Computed values

Calculations on BiGeTe3 (space group P-31m, #162) (gap: own, wavelength: 589, thickness: 500) with r2SCAN+rVV10 with independent particles and r2SCAN+rVV10's gap yield a polarization anisotropy of the absorption onset of 0.33 eV, a linear absorption coefficient at a wavelength of 589 nm of 49.73 per μm, a theoretical maximum solar cell efficiency for a film 500 nm thick of 11.1 % and an electronic contribution to the relative permittivity at the independent-particle level of 16.67.
Calculations on stannite copper cadmium germanium selenide (space group I-42m, #121) with r2SCAN with independent particles and HSE06's gap yield a polarization anisotropy of the absorption onset of 0.03 eV, an electronic contribution to the relative permittivity at the independent-particle level of 9.14, a theoretical maximum solar cell efficiency for a film 30 nm thick of 11.8 % and a linear absorption coefficient at a wavelength of 589 nm of 13.23 per μm.
Calculations on NiSnO3 (space group R-3) with r2SCAN+U with independent particles and r2SCAN+U's gap yield a polarization anisotropy of the absorption onset of 0.25 eV, an electronic contribution to the relative permittivity at the independent-particle level of 4.39, a linear absorption coefficient at a wavelength of 589 nm of 0.00 per μm and a theoretical maximum solar cell efficiency for a film 50 nm thick of 0.9 %.
Calculations on CuCr2O4 (copper chromite) (space group I4_1/amd, #141) (gap: HSE06, wavelength: 589, thickness: 30) with r2SCAN+U with independent particles and HSE06's gap yield a polarization anisotropy of the absorption onset of 0.04 eV, a linear absorption coefficient at a wavelength of 589 nm of 0.00 per μm, a theoretical maximum solar cell efficiency for a film 30 nm thick of 10.7 % and an electronic contribution to the relative permittivity at the independent-particle level of 5.62.
Calculations on ordered As2Se1.5S1.5 (space group Pmc2_1, #26) with r2SCAN with independent particles and HSE06's gap yield a polarization anisotropy of the absorption onset of 0.16 eV, an electronic contribution to the relative permittivity at the independent-particle level of 15.88, a theoretical maximum solar cell efficiency for a film 500 nm thick of 30.2 % and a linear absorption coefficient at a wavelength of 589 nm of 18.64 per μm.
With r2SCAN with independent particles and G0W0's gap, we obtain for ordered GaSb0.125As0.875 (space group F-43m, #216) a polarization anisotropy of the absorption onset of 0.00 eV, an electronic contribution to the relative permittivity at the independent-particle level of 11.19, a theoretical maximum solar cell efficiency for a film 30 nm thick of 7.2 % and a linear absorption coefficient at a wavelength of 589 nm of 5.02 per μm.
With r2SCAN+U with independent particles and r2SCAN+U's gap, we obtain for Na3MoO4 (space group Pmn2_1, #31) a polarization anisotropy of the absorption onset of 0.06 eV, an electronic contribution to the relative permittivity at the independent-particle level of 3.22, a linear absorption coefficient at a wavelength of 589 nm of 0.44 per μm and a theoretical maximum solar cell efficiency for a film 50 nm thick of 2.3 %.
With r2SCAN with independent particles and HSE06's gap, we obtain for pyrochlore Y2Ti2O7 (space group Fd-3m) (gap: HSE06, wavelength: 589, thickness: 500) a polarization anisotropy of the absorption onset of 0.00 eV, a linear absorption coefficient at a wavelength of 589 nm of 0.00 per μm, a theoretical maximum solar cell efficiency for a film 500 nm thick of 0.0 %, an electronic contribution to the relative permittivity at the independent-particle level of 4.74 and an Abbe's number of 25.1.
Calculations on PtCrSbO6 (space group P2_1, #4) (gap: own, wavelength: 589, thickness: 50) with r2SCAN+U with independent particles and r2SCAN+U's gap yield a polarization anisotropy of the absorption onset of 0.56 eV, a linear absorption coefficient at a wavelength of 589 nm of 4.27 per μm, a theoretical maximum solar cell efficiency for a film 50 nm thick of 8.1 % and an electronic contribution to the relative permittivity at the independent-particle level of 6.41.
With r2SCAN with independent particles and HSE06's gap, we obtain for Ag2HgO2 (space group P4_32_12, #96) (gap: HSE06, wavelength: 1550, thickness: 500) a polarization anisotropy of the absorption onset of 0.18 eV, a linear absorption coefficient at a wavelength of 1550 nm of 0.00 per μm, a theoretical maximum solar cell efficiency for a film 500 nm thick of 14.7 % and an electronic contribution to the relative permittivity at the independent-particle level of 6.57.
With r2SCAN with independent particles and HSE06's gap, we obtain for orthorhombic perovskite calcium titanate (gap: HSE06, wavelength: 589, thickness: 500) a polarization anisotropy of the absorption onset of 0.02 eV, a linear absorption coefficient at a wavelength of 589 nm of 0.00 per μm, a theoretical maximum solar cell efficiency for a film 500 nm thick of 0.0 %, an electronic contribution to the relative permittivity at the independent-particle level of 4.97 and an Abbe's number of 19.4. As measured, it has an electronic permittivity of 6 (from n squared).
With r2SCAN+U with independent particles and r2SCAN+U's gap, we obtain for CuZn2(AsO4)2 (space group P-1, #2) a polarization anisotropy of the absorption onset of 0.69 eV, an electronic contribution to the relative permittivity at the independent-particle level of 3.72, a linear absorption coefficient at a wavelength of 589 nm of 0.00 per μm and a theoretical maximum solar cell efficiency for a film 30 nm thick of 2.36 %.
Calculations on chalcopyrite copper gallium sulfide with r2SCAN+rVV10 with independent particles and HSE06's gap yield a polarization anisotropy of the absorption onset of 0.12 eV, an electronic contribution to the relative permittivity at the independent-particle level of 6.67, a theoretical maximum solar cell efficiency for a film 500 nm thick of 15.9 % and a linear absorption coefficient at a wavelength of 589 nm of 0.00 per μm. In the lab, it shows an electronic permittivity of 6.15 (chalcopyrite).
With r2SCAN+U with independent particles and HSE06's gap, we obtain for CdNi2TeO6 (space group R3, #146) (gap: HSE06, wavelength: 589, thickness: 500) a polarization anisotropy of the absorption onset of 0.18 eV, a linear absorption coefficient at a wavelength of 589 nm of 0.00 per μm, a theoretical maximum solar cell efficiency for a film 500 nm thick of 1.7 %, an electronic contribution to the relative permittivity at the independent-particle level of 4.16 and an Abbe's number of 24.2.